Pb4SSe2Te in R3m | DFT (PBE) (remark: doubtful) | mean electron effective mass: 0.14 m_e
NaHgP in P63mc | PET-OMAD-S (machine-learned potential) | shear modulus (Hill average): 16.39 GPa | Young's modulus (Hill average): 42.08 GPa | elastic constant C11: 99.76 GPa | elastic constant C12: 35.03 GPa | elastic constant C13: 6.99 GPa | elastic constant C33: 38.06 GPa
InAlSb2 in P-4m2 | TPSS | volume: 32.7 Å³/atom
potassium tetrafluoroargentate(II) in I4/mmm, biaxially strained by -1.5% in the (110) plane | DFT (r2SCAN) | lattice constant a: 4.273 Å | lattice constant c: 13.25 Å | density: 3.600 g/cm³ | mean distance to the nearest neighbour: 2.267 Å | shortest distance from F to its first shell of neighbours: 2.137 Å | longest distance from F to its first shell of neighbours: 2.209 Å
Ag2SeTe in R-3m | DFT (PBEsol) | density: 8.129 g/cm³ | mean distance to the nearest neighbour: 2.753 Å | lattice constant a: 3.926 Å | lattice constant c: 19.39 Å | mean distance from the Te site to its 6 nearest neighbours: 2.850 Å
VFe3N in P4/mmm | DFT-LDA (remark: doubtful) | volume: 9.9 Å³/atom
Ca3SiS in P3m1, at 2 GPa | DFT (PBE) | calculated smallest direct gap: 0.750 eV
Ru8CuAl7 in I4/mmm, biaxially strained by +1% in the (001) plane | DFT (r2SCAN) | lattice constant a: 8.510 Å | lattice constant c: 5.890 Å | density: 8.261 g/cm³ | mean distance to the nearest neighbour: 2.576 Å | shortest distance from Al to its first shell of neighbours: 2.585 Å | longest distance from Al to its first shell of neighbours: 2.607 Å
alpha-iron | DFT (PBEsol) | net magnetic moment: 2.11 μB/atom; vs measured: saturation moment per atom = 2.2 μB (bulk)
InGa4AlN6 in Cm | HSE06@PBE | calculated smallest direct gap: 2.788 eV
MnFe2 in P-3m1, biaxially strained by +1.5% in the (0001) plane | WC | net magnetic moment: 1.70 μB/atom
Ga4Cl7 in R-3m, at 4 GPa | HSE06@PBE | calculated smallest direct gap: 4.076 eV
PdCoSi2 in P21/m | DFT (PBE) | volume: 13.4 Å³/atom
VTaNbO6 in C2/m | DFT (PBE) | calculated band gap: 0.00 eV
BaPbHf2O6 in P4/mmm, -2.4% biaxial strain parallel to (001), zero out-of-plane strain | PET-OMAD-S (machine-learned potential) | energy relative to the unstrained cell: 23.08 meV/atom | mean in-plane stress, positive in tension: -11.68 GPa
Li2NiIn in F-43m, biaxially strained by +2.4% in the (111) plane | SevenNet-0 (machine-learned potential) | volume: 15.6 Å³/atom